| Crystal | Case | Method | Remark | Result |
|---|---|---|---|---|
| attack of OH⁻, accompanied by N(CH3)4⁺, that cleaves the Ge–Si bond of Ge(OH)3-SiH3 (a molecular model of SiGe) in water | 3 further explicit waters, etchant at 1 mol/L, its parts already together, associative path | r2SCAN-D4/SMD//B3LYP-D4 | this method missed its lab check | reactant-complex free energy at 25 °C, referenced to the free reactants -12.3 kJ/mol; ΔG of TS1 for Ge-O bond formation at 25 °C with respect to the separate reactants 18.6 kJ/mol; free-energy difference at 25 °C (first intermediate, an adduct, minus separated reactants) 0.2 kJ/mol; free energy of the second transition state (Ge–Si bond breaking) relative to the isolated reactants at 25 °C 74.5 kJ/mol; free energy of intermediate 2, with the bond cleaved and a new group on the centre, relative to the isolated reactants at 25 °C 66.7 kJ/mol; Gibbs energy ΔG of transition state 3 (hydrogen transfer step) with respect to infinitely separated reactants at 25 °C 62.1 kJ/mol |
| aqueous silicon–silicon bond oxidation in the SiF3–SiH(SiH3)2 cluster model of Si with peracetic acid as the oxidizer | 3 further explicit waters, etchant at 1 mol/L, multistep oxidation | PBE0-D3(BJ)/SMD//B3LYP-D4 | this method missed its lab check | reactant-complex free energy at 25 °C, referenced to the free reactants 30.1 kJ/mol; Gibbs free energy difference ΔG at 25 °C of transition state 1 (Si-O formation accompanied by H transfer) with respect to the sum of the isolated reactants 33.0 kJ/mol; ΔGIM relative to the sum of the isolated reactants (adduct intermediate, T = 25 °C) 20.0 kJ/mol; free energy of the second TS referenced to infinitely separated reactants (2 Si–O bonds form, Si–Si and O–O break) at 25 °C 39.3 kJ/mol; Gibbs free energy of the product complex relative to the separated reactants at 25 °C -484.3 kJ/mol |
| aqueous cleavage of the Si-Sb bond of SiF3-SbH2 (a cluster model of antimony-doped silicon) by HF | 3 further explicit waters, etchant at 1 mol/L, associative path | ωB97M-V/SMD//B3LYP-D4 | this method missed its lab check | reactant-complex free energy at 25 °C, referenced to the free reactants 32.2 kJ/mol; Gibbs free energy difference ΔG at 25 °C of transition state 1 (Si-F formation accompanied by H transfer) with respect to the sum of the isolated reactants 35.4 kJ/mol; free-energy difference at 25 °C (first intermediate, an adduct, minus separated reactants) 10.3 kJ/mol; Gibbs free energy change ΔG on going from the separated reactants to the second TS (Si–O bond formation) at 25 °C 48.9 kJ/mol; ΔG(separated reactants → adduct Int2) at 25 °C 39.2 kJ/mol; ΔG of TS3 vs. separated reactants (Si-Sb bond breaking, 2 H transfers, 25 °C) 63.4 kJ/mol |
| cleavage of the Si–H bond in the SiH(SiH3)2–H cluster model of silicon by F⁻ in aqueous solution | 6 further explicit waters, etchant at 1 mol/L, associative path | r2SCAN-D4/SMD//B3LYP-D4 | this method missed its lab check | reactant-complex free energy at 25 °C, referenced to the free reactants 24.2 kJ/mol; ΔG of TS1 for Si-F bond formation at 25 °C with respect to the separate reactants 59.2 kJ/mol; ΔGIM relative to the sum of the isolated reactants (adduct intermediate, T = 25 °C) 55.1 kJ/mol; free energy of the Si–H cleavage/H-transfer transition state TS2 at 25 °C relative to the reactants at infinite separation 94.9 kJ/mol; Gibbs free energy of the product complex relative to the separated reactants at 25 °C -8.5 kJ/mol |
| aqueous cleavage of the Si-O bond of Si(OH)3-OCH3 (a cluster model of deposited SiO2) by water (helped by H3PO4) | 3 further explicit waters, etchant at 1 mol/L, associative path | ωB97M-V/SMD//B3LYP-D4 | this method missed its lab check | reactant-complex free energy at 25 °C, referenced to the free reactants 24.2 kJ/mol; Gibbs free energy difference ΔG at 25 °C of transition state 1 (Si-O formation accompanied by H transfer) with respect to the sum of the isolated reactants 69.4 kJ/mol; ΔGIM relative to the sum of the isolated reactants (adduct intermediate, T = 25 °C) 64.7 kJ/mol; Gibbs free energy of the product complex relative to the separated reactants at 25 °C 16.7 kJ/mol |
| aqueous Si-O bond rupture in the SiF3-OSi(NH2)3 cluster model of Si oxynitride with H3PO4 as the etching species | 3 further explicit waters, etchant at 1 mol/L, associative path | PBE0-D3(BJ)/SMD//B3LYP-D4 | this method missed its lab check | reactant-complex free energy at 25 °C, referenced to the free reactants -9.8 kJ/mol; free-energy difference at 25 °C (first intermediate, an adduct, minus separated reactants) -29.2 kJ/mol; Gibbs free energy change ΔG on going from the separated reactants to the second TS (Si–O bond formation) at 25 °C -3.8 kJ/mol; ΔG(separated reactants → adduct Int2) at 25 °C -30.2 kJ/mol; relative free energy of TS3 (2 H transfers, 25 °C, isolated reactants = 0) -26.7 kJ/mol; ΔG(separated reactants → adduct IM3) at 25 °C -32.9 kJ/mol |
| Si-O bond scission in Si(CH3)(OH)2-OSi(OH)3 (low-k SiCOH cluster model) by aqueous F⁻ in the presence of NH4⁺ | 3 further explicit waters, etchant at 1 mol/L, its parts already together, associative path | LC-ωPBE-D3(BJ)/SMD//B3LYP-D4 | this method missed its lab check | reactant-complex free energy at 25 °C, referenced to the free reactants 5.8 kJ/mol; ΔG of TS1 for Si-F bond formation at 25 °C with respect to the separate reactants 55.8 kJ/mol; ΔGIM relative to the sum of the isolated reactants (adduct intermediate, T = 25 °C) 45.6 kJ/mol; free energy of the second transition state (Si–O bond breaking) relative to the isolated reactants at 25 °C 66.2 kJ/mol; Gibbs free energy of the product complex relative to the separated reactants at 25 °C 36.7 kJ/mol |
| the aqueous cleavage of the Si-Si bond of Si(SiH3)F2-SiH3 (a cluster model of silicon) by HF2⁻ | 4 further explicit waters, etchant at 1 mol/L, associative path | PBE0-D3(BJ)/SMD//B3LYP-D4 | this method missed its lab check | reactant-complex free energy at 25 °C, referenced to the free reactants 23.4 kJ/mol; free-energy difference at 25 °C (first intermediate, an adduct, minus separated reactants) 1.1 kJ/mol; Gibbs free energy ΔG at 25 °C of the second transition state, in which the Si–F bond forms and hydrogen is transferred, referenced to infinitely separated reactants 36.2 kJ/mol; ΔG(separated reactants → adduct Int2) at 25 °C 22.6 kJ/mol; Gibbs energy of the third transition state relative to the separated reactants, Si-Si breaks, 25 °C 58.8 kJ/mol; ΔG(isolated reactants → IM3) at 25 °C (bond broken and new group on the center in IM3) 29.3 kJ/mol |
| the aqueous cleavage of the Ti-O bond of Ti(OH)3-OTi(OH)3 (a cluster model of TiO2) by HF2⁻ with NH4⁺ | 3 further explicit waters, etchant at 1 mol/L, its parts already together, a path on which the metal first binds the new group | PBE0-D3(BJ)/SMD//B3LYP-D4 | this method missed its lab check; includes the metal's uptake of water; the metal may hold too few waters; forms with a further bridge, which can be much lower, were left out | reactant-complex free energy at 25 °C, referenced to the free reactants 15.0 kJ/mol; Gibbs free energy difference ΔG at 25 °C of transition state 1 (Ti-F formation accompanied by H transfer) with respect to the sum of the isolated reactants 19.7 kJ/mol; relative free energy ΔG of IM1 at 25 °C (bond still intact, new ligand other than water at the metal centre, separated reactants taken as zero) -10.6 kJ/mol; Gibbs free energy change ΔG on going from the separated reactants to the second TS (Ti–F bond formation) at 25 °C -12.3 kJ/mol; Gibbs free energy of the second intermediate (bond intact, new non-water ligand on the metal) relative to the separated reactants at 25 °C -43.5 kJ/mol; Gibbs energy ΔG of transition state 3 (hydrogen transfer step) with respect to infinitely separated reactants at 25 °C -14.0 kJ/mol |
| the aqueous cleavage of the Si-N bond of SiF3-N(SiH3)2 (a cluster model of silicon nitride) by HF | 2 further explicit waters, etchant at 1 mol/L, associative path | r2SCAN-D4/SMD//B3LYP-D4 | this method missed its lab check | reactant-complex free energy at 25 °C, referenced to the free reactants 24.7 kJ/mol; Gibbs free energy difference ΔG at 25 °C of transition state 1 (Si-F formation accompanied by H transfer) with respect to the sum of the isolated reactants 26.1 kJ/mol; free-energy difference at 25 °C (first intermediate, an adduct, minus separated reactants) 4.7 kJ/mol; Gibbs free energy of TS2 (2 H transfers) relative to the separated reactants at 25 °C 16.0 kJ/mol; ΔG(separated reactants → adduct Int2) at 25 °C -1.8 kJ/mol; relative Gibbs energy of the third transition state (Si-O bond formation, 25 °C, separated reactants = 0) 10.1 kJ/mol |
| the aqueous cleavage of the Si-H bond of Si(SiH3)(OH)2-H (a cluster model of silicon) by water (helped by H3PO4) | 3 further explicit waters, etchant at 1 mol/L, associative path | r2SCAN-D4/SMD//B3LYP-D4 | this method missed its lab check | reactant-complex free energy at 25 °C, referenced to the free reactants 4.3 kJ/mol; ΔGIM relative to the sum of the isolated reactants (adduct intermediate, T = 25 °C) 73.3 kJ/mol; free energy of the Si–H cleavage/H-transfer transition state TS2 at 25 °C relative to the reactants at infinite separation 65.4 kJ/mol; Gibbs free energy of the product complex relative to the separated reactants at 25 °C -79.2 kJ/mol |
| H3PO4-aided aqueous reaction of water with the SiGe model cluster GeH(SiH3)2-SiH3 that breaks the Ge–Si bond | 3 further explicit waters, etchant at 1 mol/L, direct path with no adduct | r2SCAN-D4/SMD//B3LYP-D4 | this method missed its lab check | reactant-complex free energy at 25 °C, referenced to the free reactants 36.0 kJ/mol; Gibbs free energy of the product complex relative to the separated reactants at 25 °C 43.9 kJ/mol |